DFT results

1. trigonal NiCo2VSi5 in P3m1, (11-20) face, slab thickness = 5.6 Å: vdW-DF-C09 (remark: doubtful: the cells may differ in a second way, such as a distortion that only some of them made, so their differences needn't come from the stated change) WF 4.67 eV
2. cubic MoNb2Ti in Fm-3m, (110) face, slab thickness = 4.5 Å: LDA WF 4.57 eV
3. tetragonal TaHfC2 in P4/nmm, (110) face, slab thickness = 4.5 Å: SG4 WF 3.06 eV
4. tetragonal Au4TiMg in P4/mmm, (110) face, slab thickness = 4.8 Å: HSE12s WF 4.51 eV
5. orthorhombic AlCoTi in Cmcm, (001) face, slab thickness = 6.0 Å: HSE12s WF 4.21 eV
6. orthorhombic NiLa3 in Pnma, (100) face, slab thickness = 7.0 Å: AM05 WF 1.97 eV
7. TiSc4Sb5, film with its surfaces parallel to the (001) planes, t_film ≈ 14 Å, surface ∥ parent {100}_cubic: PBEsol WF 4.21 eV
8. tetragonal CoRuSc2 in P4/mmm, (110) face, slab thickness = 4.4 Å: r2SCAN WF 3.54 eV